Calculated properties

initially bare Ru(0001), after adsorbing 7.9 S per nm², 0.76 nm² cell; r2SCAN+rVV10 (remark: from a provisional projection); mean S-Ru ICOHP (added S bonded to 3 Ru, in an hcp hollow): -3.28 eV; mean S-Ru bond order ICOBI (added S bonded to 3 Ru, in an hcp hollow): 0.55